Calculated properties

- ruthenium nickel silicide RuNiSi (Pm), neutral silicon monovacancy (V(Si)) (site 2 of 4), pure-element reservoirs, 24-atom supercell: PET-OMat-S (machine-learned potential) energy of formation 2.91 eV